Computed values

cubic Al₄Sb₃As in P4̄3m, K dopant on an Al site, ordered phase of the alloy by r²SCAN+rVV10 with HSE06 band edges (remark: spin-orbit coupling matters here, and is left out) => (-/0) CTL above the VBM 0.51 eV, (-/0) CTL below the CBM 0.91 eV, (2-/-) CTL above the VBM 0.93 eV, (2-/-) CTL below the CBM 0.49 eV
HfZrO4 in Pc, W on Hf's site next to Y on Hf's site, an ordered alloy, in its lowest form at each charge by hybrid DFT (HSE06) (remark: its two charges lie on unlike sites or axes; not checked against measurements) => (-/0) CTL above the VBM 3.69 eV, pressure coefficient of the (0/-1) transition level relative to the valence band maximum 13 meV/GPa, pressure coefficient of the depth of the (0/-1) charge transition level below the conduction band edge -3 meV/GPa